AlAs3Ga2 (Imm2), (001) plane strained biaxially by -1% by GFN1-xTB (tight binding) → strain energy 1.243 meV atom⁻¹, half-trace of the in-plane stress tensor (compression negative) -0.874 GPa